First-principles data

Calculations on the etch step (*Si)3Si(CH3) + HF(g) → (*Si)3SiF + CH4(g) (HF replacing CH3) on Si(111):CH<sub>3</sub> (one CH<sub>3</sub> bound to each first-layer Si) (supercell cross-section 1.15 nm²) with HSE06-D3(BJ)//r2SCAN+rVV10 with a ωB97M-V cluster correction (remark: r2SCAN+rVV10 missed its lab check on barriers) yield an activation barrier (from the adsorbed state) of 2.12 eV, a transition-state energy (relative to the separated reactants) of 2.00 eV and a reverse barrier (from the adsorbed products) of 3.48 eV. Calculations on the reaction RuO4 → RuO4 (which only trades O with the surface, and is left with no bond to it) on amorphous SiO2 with 4.1 Si-CH3 per nm² (1.45 nm² cell) with rev-vdW-DF2//r2SCAN+rVV10 (remark: r2SCAN+rVV10 missed its lab check on barriers; a lower path may exist; a lower, reacted state exists; may include the release of crowding strain; one patch of a glass that a learned potential made; the saddle may be that of another motion; the slab may have a lower form) yield an activation barrier (from the adsorbed state) of 2.42 eV.